First-principles data

Ruddlesden-Popper Sr2MnO4 was studied in derived from displacements and Berry phases for the dielectric response (r2SCAN+U), where its lowest polar transverse optical phonon frequency ω_TO equals 185 1/cm.
Within derived from displacements and Berry phases for the dielectric response (r2SCAN), Ba4NiO5 (P4/nmm) is found to have a lowest polar transverse optical phonon frequency ω_TO of 31 1/cm.
Within derived from displacements and Berry phases for the dielectric response (r2SCAN), Gd2TiO5 (Pnma) is found to have a lowest polar transverse optical phonon frequency ω_TO of 86 1/cm.
Within derived from displacements and Berry phases for the dielectric response (r2SCAN+U+rVV10), Cu(BF4)F (P21/c) is found to have a lowest polar transverse optical phonon frequency ω_TO of 83 1/cm.
NiV2O6 (P21/c) was studied in derived from displacements and Berry phases for the dielectric response (r2SCAN), where its lowest polar transverse optical phonon frequency ω_TO equals 131 1/cm.